With PBEsol, we obtain for LaScO3 perovskite ((001)-oriented film under +3% biaxial strain, space group P21/m) (remark: not checked against measurements) a lowest Γ-point optical phonon frequency (20-atom cell, no LO-TO splitting) of 86 1/cm and a max. optical phonon freq. at Γ (20-atom cell, no NAC) of 638 1/cm.

With PBEsol, we obtain for anatase TiO2 with 1 La for Ti and 1 interstitial H in 8 formula units (lowest arrangement found, stress-free, space group P1) (remark: not checked against measurements) a lowest Γ-point optical phonon frequency (25-atom cell, no LO-TO splitting) of 57 1/cm and a max. optical phonon freq. at Γ (25-atom cell, no NAC) of 3288 1/cm.

Calculations on anatase TiO2:Y,H (1 Y replacing Ti, 1 interstitial H, 8-formula-unit cell) (energetically preferred among sampled configurations, mechanically free, P1 structure) with PBEsol (remark: not checked against measurements) yield a lowest Γ-point optical phonon frequency (25-atom cell, no LO-TO splitting) of 51 1/cm and a max. optical phonon freq. at Γ (25-atom cell, no NAC) of 3393 1/cm.